Calculated properties

When Cl on O's site in amorphous Ga-Zn oxide (Ga:Zn = 2:1) (mean over sites) is calculated with r²SCAN + transition-state theory (remark: a learned potential made the glass; not checked against measurements; a lower hop is often missed; one hop doesn't show how mobile it is), the log10 of the lowest-barrier hop rate per second, charge +1, Cl moving to another site, at 100 °C is -9.2, the log10 of the lowest-barrier hop rate per second, charge +1, Cl moving to another site, at 250 °C is -2.8 and the log10 of the lowest-barrier hop rate per second, charge +1, Cl moving to another site, at 400 °C is 0.8.

We ran r2SCAN meta-GGA on Mg at the (11-23)[1-100] symmetric tilt grain boundary of hcp Ru (solute swapped for a Ru atom 1.7 Å from the plane of the boundary, one per 0.83 nm² of boundary area) (remark: this method missed its lab check) and found that its E_seg relative to a substitutional site in bulk Ru (negative if bound) is -0.51 eV.

When an O atom (bonded to 1 Ga and 2 Zn; to 1 Ga and 3 Zn without the defect; 2.72 Å from the defect) at an O vacancy (charge 0; the missing O was bonded to 2 Ga and 2 Zn; nearest metals Ga at 1.5 Å, Ga at 1.6 Å, Zn at 2.5 Å, Zn at 2.8 Å and Zn at 3.3 Å) in amorphous In-Ga-Zn oxide (In:Ga:Zn = 1:1:4) is calculated with r2SCAN meta-GGA (remark: such values missed their lab check; a learned potential made the glass; includes a lasting rearrangement of the glass), the electric quadrupole coupling constant C_Q of the O-17 nucleus is 4.64 MHz and the quadrupolar asymmetry is 0.17.

We ran HSE06-D3(BJ)//r²SCAN+rVV10 on the reaction O-H* + SiCl4 → O-SiCl3* + HCl (first ligand exchange) on hydroxylated wurtzite ZnO(0001), with 5.6 bridging OH per nm² (1.08 nm² cell) (remark: not checked against measurements; the polar slab has an unscreened field) and found that its pre-reaction adsorption energy (negative = energetically favorable) is -2.02 eV and its ΔE_rxn (separated reactants → separated products, best site found) is -1.42 eV.

When a bilayer of BiTeCl (Te-Bi-Cl from the bottom) on BiTeCl (Cl-Bi-Te from the bottom) in AcB CbA stacking (bottom-up stacking notation, uppercase anions) is calculated with HSE06 on r²SCAN+rVV10 geometries (remark: not checked against measurements), the computed band gap is 1.94 eV.

We ran ωB97M-V/SMD//B3LYP-D4 on IM3 in the aqueous-phase reaction of HF₂⁻ with the Ti-O bond of TiF₃-OTi(OH)₃ (TiO₂ cluster model) (3 further explicit waters, etchant at 1 mol/L, a path on which the metal first binds the new group; at this point: with the bond whole and a new group other than water on the metal) and found that its Ti-O WBO (bond to leaving group) is 0.47.

We ran HSE06 ΔSCF on r²SCAN+rVV10 geometries on an O atom (in C2H5Cl2HfO2; bonded to C and Hf; accepting an H bond from O) of the adsorbed product of the step O-HfCl3* + glycol → O-HfCl2(OCH2CH2OH)* + HCl (earlier: HfCl4 binds at O-H and loses Cl as HCl) on silanol-terminated SiO₂ (α-cristobalite, (101) face) with 4.9 single ≡Si–OH sites per nm² (coverage 0.61 × 10¹⁴ cm⁻²) (remark: not checked against measurements; the product may have lower forms) and found that its core-level O 1s binding-energy shift (relative to O bonded to H and C in gaseous glycol, a mean over 2 such atoms) is -1.45 eV.

We ran HSE06 on r²SCAN geometries on an O atom (bonded to 3 Ga at 1.80 to 1.93 Å) in gallium zinc oxide (amorphous, 5 Ga per 1 Zn) (quenched sample no. 4, free of defects) (remark: such values missed their lab check; a learned potential made the glass) and found that its electric quadrupole coupling constant C_Q of the O-17 nucleus is 6.26 MHz.

When TiSi₂ in No. 63 (C49 structure, axes a < c < b, shear on (010) along [100], all other stresses relaxed) is calculated with r2SCAN meta-GGA (remark: past the first instability in r2SCAN), the bond distance r_Ti–Si (bond with the largest elongation, shear strain 21%) is 3.087 Å, the bond distance r_Ti–Si (bond with the largest elongation, shear strain 22.8%) is 3.190 Å and the bond distance r_Ti–Si (bond with the largest elongation, shear strain 24.5%) is 3.433 Å.

When tetragonal (P42/nmc) HfO2 with Ca on 3.12% of the cation sites and Mo on 3.12% of the cation sites (stress-free, one quasi-random Hf30CaMoO64 cell) is calculated with r2SCAN meta-GGA (remark: the same calculation in r2SCAN+rVV10 missed its lab check), the energy relative to the polar orthorhombic Pca2_1 phase is 44.6 meV per formula unit.

We ran r2SCAN meta-GGA on Au at the Cu Σ11 (113) symmetric tilt GB with [1-10] tilt axis (fcc) (solute swapped for a Cu atom 2.2 Å from the plane of the boundary, one per 0.85 nm² of boundary area) (remark: this method missed its lab check) and found that its E_seg relative to a substitutional site in bulk Cu (negative if bound) is -0.07 eV.

When a H–As defect pair (Hᵢ–As(Si)) in 4H-SiC (at the k site of the Si sublattice, magnetization 1 μB (charge state +1) and 0 μB (charge state 0), metastable geometry in charge state 0) is calculated with DD-r²SCAN (remark: one charge is never the lowest (negative U); such values missed their lab check), the vertical PL energy, conduction band electron captured by the defect at q = +1 is 1.36 eV, the optical ionization energy (vertical) for electron detrapping from charge 0 is 2.61 eV, the vertical luminescence energy for valence-band hole capture, initial defect charge 0 is 0.89 eV and the vertical photoionization energy for hole emission from charge state +1 is 2.14 eV.

We ran LAK on r²SCAN geometries on an O atom (bonded to 2 In and 1 Ga; 2.93 Å from the defect) at an O vacancy (charge +2; the missing O was bonded to 1 In and 2 Ga; nearest metals Ga at 1.9 Å, Ga at 2.3 Å, In at 2.5 Å, In at 3.0 Å and Ga at 3.2 Å) in a-In–Ga–Zn–O with cation ratio In:Ga:Zn = 2:3:1 (remark: such values missed their lab check; a learned potential made the glass) and found that its electric quadrupole coupling constant C_Q of the O-17 nucleus is 5.79 MHz.

We ran binary-encounter-Bethe (BEB) theory on G0W0 levels//ωB97X-D3(BJ) on gaseous Si(GeH3)(OMe)3 (name: (germyl)trimethoxysilane) (remark: not checked against measurements) and found that its ionization rate constant K_iz for Maxwellian electrons at T_e = 2 eV is 3.9e-16 m³/s, its ionization rate constant K_iz for Maxwellian electrons at T_e = 3 eV is 3.6e-15 m³/s, its ionization rate constant K_iz for Maxwellian electrons at T_e = 5 eV is 2.6e-14 m³/s and its ionization rate constant K_iz for Maxwellian electrons at T_e = 10 eV is 1.4e-13 m³/s.

When a C atom (bonded to O and Mo, and to O of the surface) of intact adsorbed Mo(CO)6 on HfO₂(001) (monoclinic, clean surface) (coverage 0.95 × 10¹⁴ cm⁻²) is calculated with PBEsol ΔSCF on r²SCAN+rVV10 geometries (remark: its lab check passed, but had no case like this; the surface is metastable, as it has a lower form; a bond of the surface opens), the C 1s BE (vs. E_vac of the adsorbate-free surface, one-point calibration to experiment) is 292.61 eV.

When an O atom (bonded to 1 In and 3 Ga; 3.38 Å from the defect) at an O vacancy (charge +2; the missing O was bonded to 2 In and 2 Ga; nearest metals In at 2.0 Å, Ga at 2.3 Å, Ga at 2.4 Å, In at 2.5 Å and In at 3.5 Å) in indium gallium oxide (amorphous, 1 In per 2 Ga) is calculated with HSE06 on r²SCAN geometries (remark: such values missed their lab check; a learned potential made the glass), the electric quadrupole coupling constant C_Q of the O-17 nucleus is 1.62 MHz.